Simulation summary

With DD-PBE0 on r2SCAN geometries, we obtain for interstitial In in amorphous Y$_{2}$O$_{3}$ (q = +1, midgap Fermi level, mean over the most stable site in each supercell) (remark: not checked against measurements; a learned potential made the glass; the glass settled further in some cells) a solution energy (against a free In atom) of -1.98 eV.